Simulation summary

Q: What does a learned potential, Reuss's bound at 300 K, on a structure that the potential relaxed and DFT didn't give for LiTcO₄ (lithium pertechnetate) (No. 227)?
A: The Reuss bulk modulus at 300 K by a learned potential is 38.8 GPa.

Task: estimate the r2SCAN result for EuTl₂ (No. 194).
Answer: bulk modulus 38 GPa

Q: What does HSE06, on the structure from r2SCAN give for BeB₂C₂ (No. 9)?
A: The electronic permittivity in HSE06 is 6.91.

Q: What does r2SCAN+rVV10 give for CoPt₂SnSe₈ (No. 12) (NM calculation)?
A: The formation energy is -0.4 eV per atom.

Q: What does r2SCAN+rVV10 give for CsNaCl₂ (No. 166)?
A: The magnetic moment is 0.0 μB per atom.

Q: What does r2SCAN give for η-Ti₃N₂?
A: The volume is 11 Å³ per atom.

Task: estimate the r2SCAN result for Li₄LaNi₂N₃ (No. 166).
Answer: density 4.40 g/cm³, energy above competing phases 17 meV/atom and cohesive energy 4.00 eV/atom

Q: What does HSE06 give for CoMnF₆ (No. 148)?
A: The volume is 13 Å³ per atom.

Q: What does r2SCAN give for LiFe₄P (No. 97)?
A: The magnetic moment is 1.7 μB per atom.

Q: What does r2SCAN give for UOs₂Si₂ (No. 139)?
A: The formation energy is -0.7 eV per atom.

Task: estimate the HSEsol result for CsNbI₄Cl₂ (No. 12).
Answer: formation energy -1.1 eV per atom

Q: What does DD-r2SCANH with spin-orbit coupling give for Cs2HgZnF6 (Fm-3m)?
A: The calculated band gap is 6.0 eV.